## K₃YI₆ (#148)
rMS-RPBEl results
remark: doubtful
electron band mass: 3.98 m_e

## ordered MgSn₀.₅Ge₀.₅As₁.₅P₀.₅ (#1)
mBJ results
electron band mass: 0.16 m_e

## ordered Mg₀.₅Cd₀.₅At₂ (#88)
rVV10 results
electron band mass: 0.15 m_e

## MgNiO₂ (#47)
r²SCAN results
electron band mass: 1.16 m_e

## ordered TiPtGe₀.₅Si₀.₅ (#160)
LDA results
electron band mass: 0.53 m_e

## HgZn5S3Se3 (P3m1)
PBEsol+D3 results
electron band mass: 0.11 m_e

## CaTl₂SnSe₄ (#121)
GGA-PBEsol results
electron band mass: 0.36 m_e

## Na₄Br₃F (#221)
r²SCAN results
electron band mass: 0.38 m_e

## ordered Sc₂S₀.₅Se₁.₅Te (#160)
MS-PBEl results
electron band mass: 0.67 m_e

## Na2B2ZrO6 (R-3m)
GGA-PBEsol results
electron band mass: 0.73 m_e

## Sr₂PdH₄ (#139)
TASK results
electron band mass: 0.45 m_e

## SrAl₂C₂ (#164)
LDA results
electron band mass: 0.36 m_e